Calculated properties

r²SCAN with HSE06 band edges run on NaY(PO4)F in C2/m, O self-interstitial (O_i) (remark: further charges may be stable) finished: unpaired-electron count n_unp at a net charge of +2 = 0.00, unpaired-electron count n_unp at a net charge of +1 = 1, unpaired-electron count n_unp at a net charge of 0 = 0.00, unpaired-electron count n_unp at a net charge of -2 = 0.00
r²SCAN with HSE06 band edges run on MgScGaO4 in Imma, Sc vacancy finished: unpaired-electron count n_unp at a net charge of -2 = 1, unpaired-electron count n_unp at a net charge of -3 = 0.00
r²SCAN+rVV10 with HSE06 band edges run on defect chalcopyrite zinc gallium telluride, Cr substituting for Zn (Cr_Zn) (remark: further charges may be stable) finished: unpaired-electron count n_unp at a net charge of +1 = 3, unpaired-electron count n_unp at a net charge of 0 = 4, unpaired-electron count n_unp at a net charge of -1 = 5
r²SCAN with HSE06 band edges run on monoclinic aluminum niobate, vanadium substituting for Nb (remark: Its formation energy is below zero at every Fermi level, so either the crystal takes up this defect in bulk, or a competing phase that would limit it isn't listed) finished: unpaired-electron count n_unp at a net charge of +3 = 1, unpaired-electron count n_unp at a net charge of +2 = 0.00, unpaired-electron count n_unp at a net charge of +1 = 1, unpaired-electron count n_unp at a net charge of 0 = 0.00, unpaired-electron count n_unp at a net charge of -1 = 1
r²SCAN+rVV10 with HSE06 band edges run on 2H-gallium antimonide, Ga antisite on the Sb site (Ga_Sb) (remark: further charges may be stable) finished: unpaired-electron count n_unp at a net charge of -1 = 1, unpaired-electron count n_unp at a net charge of -2 = 0.00
r²SCAN with HSE06 band edges run on Rb2ThF6 in P-62m, Th on Rb's site finished: unpaired-electron count n_unp at a net charge of +3 = 0.00, unpaired-electron count n_unp at a net charge of +2 = 1, unpaired-electron count n_unp at a net charge of +1 = 0.00, unpaired-electron count n_unp at a net charge of 0 = 3
r²SCAN with HSE06 band edges run on GaAlO3 in Pna21, Cl on O's site, site 4a at 0.03 0.34 0.06 (remark: further charges may be stable) finished: unpaired-electron count n_unp at a net charge of +1 = 0.00, unpaired-electron count n_unp at a net charge of 0 = 1
r²SCAN with HSE06 band edges run on Ba4AgAuO6 (barium silver gold oxide) in Cmcm, N substituting for O (N_O), reduced coordinates (0.15, 0, 0), position 8e finished: unpaired-electron count n_unp at a net charge of +2 = 1, unpaired-electron count n_unp at a net charge of +1 = 2, unpaired-electron count n_unp at a net charge of 0 = 1, unpaired-electron count n_unp at a net charge of -1 = 0.00
r²SCAN with HSE06 band edges run on orthorhombic calcium stannate, O-site vacancy (V_O), Wyckoff position 8d at (0.2, 0.55, 0.7) finished: unpaired-electron count n_unp at a net charge of +2 = 0.00, unpaired-electron count n_unp at a net charge of +1 = 1, unpaired-electron count n_unp at a net charge of 0 = 0.00
r²SCAN with HSE06 band edges run on Zr2ON2 in P1, Co on Zr's site, site 1a at 0.53 0.27 0.33 finished: unpaired-electron count n_unp at a net charge of +2 = 3, unpaired-electron count n_unp at a net charge of +1 = 2, unpaired-electron count n_unp at a net charge of -1 = 4, unpaired-electron count n_unp at a net charge of -2 = 3, unpaired-electron count n_unp at a net charge of -3 = 2
r²SCAN with HSE06 band edges run on CsSb(PO4)2 in P-3, Ge on Sb's site (remark: further charges may be stable) finished: unpaired-electron count n_unp at a net charge of 0 = 1, unpaired-electron count n_unp at a net charge of -1 = 0.00
r²SCAN with HSE06 band edges run on HgBeS2 (mercury beryllium sulfide) in I-42d, Be self-interstitial (Be_i) finished: unpaired-electron count n_unp at a net charge of +2 = 0.00, unpaired-electron count n_unp at a net charge of +1 = 1, unpaired-electron count n_unp at a net charge of 0 = 0.00
r²SCAN with HSE06 band edges run on Sr2RhSbO6 in P21/c, F on O's site, site 4e at 0.19 0.21 0.46 (remark: further charges may be stable) finished: unpaired-electron count n_unp at a net charge of +1 = 0.00, unpaired-electron count n_unp at a net charge of 0 = 1
r²SCAN+rVV10 with HSE06 band edges run on potassium lanthanum sulfide in R-3m, K-site vacancy (V_K) (remark: further charges may be stable) finished: unpaired-electron count n_unp at a net charge of +3 = 0.00, unpaired-electron count n_unp at a net charge of +1 = 0.00, unpaired-electron count n_unp at a net charge of 0 = 1, unpaired-electron count n_unp at a net charge of -1 = 0.00
r²SCAN+rVV10 with HSE06 band edges run on C9H5CrNO4 in P21/c, O-site vacancy (V_O), reduced coordinates (0.45, 0.62, 0.05), position 4e finished: unpaired-electron count n_unp at a net charge of +1 = 1, unpaired-electron count n_unp at a net charge of 0 = 0.00, unpaired-electron count n_unp at a net charge of -1 = 1
r²SCAN+rVV10 with HSE06 band edges run on anorpiment (arsenic trisulfide), F substituting for S (F_S), atomic position 2i: 0.31, 0.78, 0.62 finished: unpaired-electron count n_unp at a net charge of +1 = 0.00, unpaired-electron count n_unp at a net charge of 0 = 1, unpaired-electron count n_unp at a net charge of -1 = 0.00